crystal & system & method & remark & log10 of the association constant at 25 °C \\
\hline
the aqueous equilibrium [Zn(NO3)2(H2O)4] + NO3⁻ ⇌ [Zn(NO3)3(H2O)3]⁻ + H2O & ligand, in any protonation state: nitrate & PBE0-D3(BJ)/SMD//B3LYP-D4 with no outer waters & the same calculation in ωB97M-V/SMD missed its lab check; the method's mean absolute error on like measurements is 10.0 log units & -0.5 \\